Crystal & Symmetry & Method & Formation energy per atom [eV per atom] \\
\hline
FeNi$_7$N & P1, #1 & r2SCAN & 0.01 \\